According to r²SCAN, C2Cr3N (P-62m) has a V/N of 8.1 Å^3/atom. According to GGA-PBEsol, C5GeMo3Zr3 (R3m) has a V/N of 12.2 Å^3/atom. According to r²SCAN, B3Ti2V (Cmcm) has a V/N of 10.0 Å^3/atom. According to r²SCAN, AsB2CsO6 (Pna21) has a V/N of 14.2 Å^3/atom.